DFT results

Formula	Space group	System	Theory	Remark	Result
AsBi3Ga4	R3m	-	r2SCAN+SOC	-	N(E) within ~0.2 eV of E_F 0.072 states/eV per atom
C2Zr3	P-3m1	-1.5% biaxial strain parallel to (11-20)	DFT (r2SCAN)	-	frequency of the lowest Γ-point optical mode (negative values denote imaginary frequencies) 122.3 1/cm
FeRh4RuTi6	I4/mmm	-	DFT (PBEsol)	-	isotropic aggregate V_P 6.020 km/s; polycrystalline transverse sound velocity 2.878 km/s; Debye temperature derived from elastic moduli 399.1 K
Ba2H2S	P-3m1	-	r2SCAN+D3(BJ)	-	frequency of the lowest Γ-point optical mode (negative values denote imaginary frequencies) 72.71 1/cm; average high-frequency dielectric constant 3.900; long-wavelength index of refraction (isotropic average) 1.975; extraordinary minus ordinary refractive index 0.007
B2FeO6Y	R-3	-	HISS	not the ground state; without LO-TO splitting	highest-frequency Γ mode without LO–TO splitting 1291 1/cm
GePdSe4	P2/m	-	r2SCAN+D3(BJ)	-	length of lattice vector a 6.258 angstrom; unit-cell parameter b 3.626 angstrom; cell length c 6.271 angstrom; ρ 6.105 g/cm3; average nearest-neighbor distance 2.506 angstrom; β (conventional cell) 108.9 °
Au2SiBi2	P21/m	-	hybrid DFT (HSE06)	-	calculated band-gap energy 0.00 eV
Al2GaN4Y	Pmm2	-	DFT (PBEsol)	-	static ε_r 11.1